DFT results

[PBEsol on r²SCAN+rVV10 geometries] rutile (100) TiO₂/SiO₂ SL, 7 + 1 cation layers per period, relaxed at zero stress, P2/m, referred to the ideal rutile unit cell axes (remark: not checked against measurements): mean Born effective charge of Ti along a = 5.70 e, mean Born effective charge of Ti along b = 5.76 e, mean Born effective charge of Ti along c = 7.63 e, mean Born effective charge of Si along a = 6.28 e, mean Born effective charge of Si along b = 5.31 e, mean Born effective charge of Si along c = 4.27 e
[scalar-relativistic r²SCAN] an isolated pair of neutral Co and Sb atoms, lowest electronic state found, spin-unrestricted: net number of unpaired spins (0.3 Å apart) = 0.00, net number of unpaired spins (0.35 Å apart) = 2, net number of unpaired spins (0.4 Å apart) = 0.00, net number of unpaired spins (0.45 Å apart) = 2, net number of unpaired spins (0.5 Å apart) = 2, net number of unpaired spins (0.6 Å apart) = 2
[harmonic transition-state theory on RPBE//rev-vdW-DF2] reaction Al(acac)(CH3)* → Al(CH3)* + acac* on Cu(111), acac: acetylacetonate: log10 of the forward rate constant in s⁻¹ (200 °C) = -9.0, log10 of the forward rate constant in s⁻¹ (300 °C) = -5.0, log10 of the forward rate constant in s⁻¹ (400 °C) = -2.3, log10 of the backward rate constant in s⁻¹ (300 °C, per site at unit coverages) = 11.4
[r²SCAN+rVV10] w-Ga₀.₇₅Sc₀.₂₅N:Al with Al at 8.33% of cation sites, fully relaxed, single Ga₃₂Sc₁₂Al₄N₄₈ SQS, single domain (remark: not checked against measurements): elastic constant C11 = 305 GPa, elastic constant C12 = 143 GPa, elastic constant C13 = 122 GPa, elastic constant C33 = 267 GPa, elastic constant C44 = 83 GPa